Simulation summary

cubic indium phosphide (space group F-43m), Se_P-Zn_In associate / DFT (r2SCAN) / lowest energy found at a separation of 4.9 Å relative to the nearest-neighbor pair (charge state 0) 0.19 eV
boron nitride (space group F-43m), Be_B-S_N associate / DFT (r2SCAN) / lowest energy found at a separation of 2.99 Å relative to the nearest-neighbor pair (charge state 0) -0.01 eV
alpha-gallium nitride, B_Ga-Be_Ga associate / DFT (r2SCAN) / lowest energy found at a separation of 4.5 Å relative to the nearest-neighbor pair (charge state -1) -0.08 eV
monoclinic hafnium oxide, C_O-C_O associate / DFT (r2SCAN) (remark: a level of C_O–C_O may be missing) / lowest energy found at a separation of 3.64 Å relative to the nearest-neighbor pair (charge state -4) -0.25 eV / lowest energy found at a separation of 3.84 Å relative to the nearest-neighbor pair (charge state -4) -0.30 eV
4H-silicon carbide (space group P6_3mc), As_Si-N_C associate / DFT (r2SCAN) / lowest energy found at a separation of 3.61 Å relative to the nearest-neighbor pair (charge state +2) -0.66 eV
c-indium oxide, N_O-Va_O associate / DFT (r2SCAN) / lowest energy found at a separation of 4.33 Å relative to the nearest-neighbor pair (charge state +1) 0.64 eV / lowest energy found at a separation of 4.64 Å relative to the nearest-neighbor pair (charge state +1) 0.76 eV
monoclinic gallium oxide, Mg_Ga-S_O associate / DFT (r2SCAN) / lowest energy found at a separation of 3.53 Å relative to the nearest-neighbor pair (charge state -1) -0.10 eV / lowest energy found at a separation of 3.65 Å relative to the nearest-neighbor pair (charge state -1) -0.12 eV / lowest energy found at a separation of 4.4 Å relative to the nearest-neighbor pair (charge state -1) -0.10 eV
IGZO (space group P2/m), Al_Zn-Ga_Zn associate, an ordered alloy / DFT (r2SCAN) / lowest energy found at a separation of 4.61 Å relative to the nearest-neighbor pair (charge state +2) -0.07 eV / lowest energy found at a separation of 4.68 Å relative to the nearest-neighbor pair (charge state +2) 0.01 eV
wurtzite aluminum nitride (space group P6_3mc), B_Al-Y_Al associate / DFT (r2SCAN) / lowest energy found at a separation of 4.37 Å relative to the nearest-neighbor pair (charge state 0) 0.46 eV
B4 zinc oxide, Ag_Zn-Ga_Zn associate / DFT (r2SCAN) / lowest energy found at a separation of 4.56 Å relative to the nearest-neighbor pair (charge state 0) 0.19 eV
2H-MoS2 (space group P63/mmc), Se on S's site next to W on Mo's site / DFT (r2SCAN) / lowest energy found at a separation of 3.98 Å relative to the nearest-neighbor pair (charge state 0) -0.03 eV / lowest energy found at a separation of 4.61 Å relative to the nearest-neighbor pair (charge state 0) -0.03 eV / lowest energy found at a separation of 5.08 Å relative to the nearest-neighbor pair (charge state 0) -0.03 eV
C-type scandium oxide, F_O-Zr_Sc associate / DFT (r2SCAN) / lowest energy found at a separation of 3.68 Å relative to the nearest-neighbor pair (charge state +2) -0.27 eV / lowest energy found at a separation of 3.9 Å relative to the nearest-neighbor pair (charge state +2) -0.29 eV / lowest energy found at a separation of 4.16 Å relative to the nearest-neighbor pair (charge state +2) -0.30 eV / lowest energy found at a separation of 4.17 Å relative to the nearest-neighbor pair (charge state +2) -0.30 eV / lowest energy found at a separation of 4.18 Å relative to the nearest-neighbor pair (charge state +2) -0.29 eV / lowest energy found at a separation of 4.2 Å relative to the nearest-neighbor pair (charge state +2) -0.28 eV
diamond-cubic Ge (space group Fd-3m), Sn on Ge's site next to Sn on Ge's site / DFT (r2SCAN) / lowest energy found at a separation of 4.01 Å relative to the nearest-neighbor pair (charge state 0) -0.09 eV / lowest energy found at a separation of 4.71 Å relative to the nearest-neighbor pair (charge state 0) -0.12 eV / lowest energy found at a separation of 5.68 Å relative to the nearest-neighbor pair (charge state 0) -0.10 eV
zinc blende gallium arsenide (space group F-43m), N_As-Si_Ga associate / DFT (r2SCAN) / lowest energy found at a separation of 4.7 Å relative to the nearest-neighbor pair (charge state +1) -0.15 eV
α-alumina, Ge_Al-N_O associate / DFT (r2SCAN) / lowest energy found at a separation of 3.22 Å relative to the nearest-neighbor pair (charge state 0) 0.95 eV / lowest energy found at a separation of 3.43 Å relative to the nearest-neighbor pair (charge state 0) 0.99 eV / lowest energy found at a separation of 3.56 Å relative to the nearest-neighbor pair (charge state 0) 1.01 eV / lowest energy found at a separation of 3.86 Å relative to the nearest-neighbor pair (charge state 0) 0.98 eV / lowest energy found at a separation of 4.16 Å relative to the nearest-neighbor pair (charge state 0) 0.96 eV / lowest energy found at a separation of 4.33 Å relative to the nearest-neighbor pair (charge state 0) 1.00 eV
zinc blende Si0.5Ge0.5, B_Si-P_Si associate, an ordered alloy / DFT (r2SCAN) (remark: B_Si–P_Si(0) can rearrange into a lower defect) / lowest energy found at a separation of 5.55 Å relative to the nearest-neighbor pair (charge state 0) 0.08 eV